Calculated properties

Formula; Symmetry; Functional; Frequency ω of the strongest infrared-active mode [1/cm]; Highest infrared intensity among the vibrational modes [km/mol]; Total infrared absorption intensity [km/mol]; max. polar LO freq. [1/cm]
AgAlSnSe4; I-4; r2SCAN+rVV10 and r2SCAN; 366; 577; 1454; 382
rhombohedral dichromium trisulfide; -; PBEsol+U; 367; 826; 1524; 391